- C3NH5Cl, 2D slab: HSE06 vertical height h between the lowest and highest atoms 4.482 Å, unit cell dimension b 8.839 Å, average Cl-site bond length (3 nearest neighbors) 2.066 Å